Calculated properties

| formula | space group | case | functional | result |
|---|---|---|---|---|
| FrScSe$_{2}$(11$\bar{2}$0) | P6$_{3}$/mmc | 8.0 Å thick film | hybrid DFT (HSE06) | calculated energy gap 2.78 eV |
| Mg4RhPd2Au | R-3m | (11-20) surface, 11.1 Å film | hybrid DFT (HSE06) | density of states within about 0.2 eV of the Fermi energy 0.295 states/eV per atom |